DFT results

[HSE06 ΔSCF on r2SCAN+rVV10 geometries] bare monoclinic ZrO2(-111), surface Zr atom (bonded to 6 O and H; 1.3 Å below the adsorbate-free surface's top heavy atom) beside intact adsorbed HfCp(NMe2)3, coverage 0.75 per nm² (remark: its lab check passed, but had no case like this; less sure, as electrons probably drifted into a level that the hole pulls down; less sure for a transition metal in a compound): EB(Zr 3d5/2) − EB(substrate Zr 3d5/2) = 0.25 eV